BiSb3Se2Te4, freestanding sheet by DFT-PBE (remark: doubtful) → harmonic average of the effective mass of holes over crystal directions 0.762 m₀
orthorhombic HfZrTiGeO8 (Pmmm) by mBJ → harmonic average of the effective mass of holes over crystal directions 2.160 m₀
Cd4Te3Se (P-43m) by DFT-PBEsol → harmonic average of the effective mass of holes over crystal directions 0.126 m₀
orthorhombic boron nitride (BN) (Fmm2) by non-SCC DFTB+LJ (tight binding) → harmonic average of the effective mass of holes over crystal directions 1.002 m₀
rhombohedral gallium telluride (GaTe) (R3m), freestanding sheet, 1 layer by r²SCAN+D3(BJ) → harmonic average of the effective mass of holes over crystal directions 2.008 m₀
triclinic ordered InP0.5As0.5 (P1) by DFT (r2SCAN) → harmonic average of the effective mass of holes over crystal directions 0.095 m₀
orthorhombic Ti2N2O (Cmc21) by DFT-PBE (remark: doubtful) → harmonic average of the effective mass of holes over crystal directions 1.833 m₀
MnFeS2O8 (C2/m) by DFT-PBE (remark: doubtful) → harmonic average of the effective mass of holes over crystal directions 6.315 m₀
smithsonite (ZnCO3) (R-3c) by DFT (LDA) → harmonic average of the effective mass of holes over crystal directions 1.585 m₀
orthorhombic strontium tin hafnium oxide (Sr3SnHf2O9) (Cmmm) by DFT-PBE (remark: doubtful) → harmonic average of the effective mass of holes over crystal directions 1.183 m₀
monoclinic Ga6Sb4AsP (Cm) by r²SCAN+D3(BJ)-ATM → harmonic average of the effective mass of holes over crystal directions 0.080 m₀
Sb3GaSeS3Te2 (Cm), sheet, 2 layers by r²SCAN+D3(BJ) (remark: doubtful: the gap is so narrow that the bands may be inverted) → harmonic average of the effective mass of holes over crystal directions 0.575 m₀
orthorhombic AgBiOCl2 (Cmcm), freestanding sheet, 1 layer by r²SCAN+rVV10 (remark: doubtful) → harmonic average of the effective mass of holes over crystal directions 2.243 m₀
monoclinic ordered SnS1.5Se0.5 (Cm), freestanding sheet, 1 layer by r²SCAN+D3(BJ) → harmonic average of the effective mass of holes over crystal directions 0.473 m₀
K2Mg2SbAs (Imma) by DFT-PBEsol (remark: doubtful) → harmonic average of the effective mass of holes over crystal directions 0.572 m₀
monoclinic Mg2Zn2H5F3 (Cm) by DFT-PBE → harmonic average of the effective mass of holes over crystal directions 0.785 m₀
LuInScAlO6 (R3) by BLYP (remark: doubtful) → harmonic average of the effective mass of holes over crystal directions 1.974 m₀
monoclinic ordered Cs0.5K1.5PbO3 (Pm) by PBE+D3 (remark: doubtful) → harmonic average of the effective mass of holes over crystal directions 2.227 m₀
tetragonal calcium copper oxide (CaCu2O2) (I41/amd) by DFT-PBE → harmonic average of the effective mass of holes over crystal directions 0.636 m₀
tetragonal Zn6Te3S2Se (P-4m2) by PBE+D3 → harmonic average of the effective mass of holes over crystal directions 0.231 m₀
monoclinic ordered Sn0.5Ge0.5Se (P21/m), freestanding sheet, 2 layers by SCAN → harmonic average of the effective mass of holes over crystal directions 0.250 m₀
monoclinic ordered Bi2S1.5Te1.5 (C2/m) by r²SCAN+D4 → harmonic average of the effective mass of holes over crystal directions 0.105 m₀
monoclinic ordered In0.75Ga0.25Te (Pm), freestanding sheet, 1 layer by PBE+D3(BJ) → harmonic average of the effective mass of holes over crystal directions 3.979 m₀
orthorhombic ReVS3Te (Pmn21), freestanding sheet, 1 layer by PBE+D3(BJ) → harmonic average of the effective mass of holes over crystal directions 2.294 m₀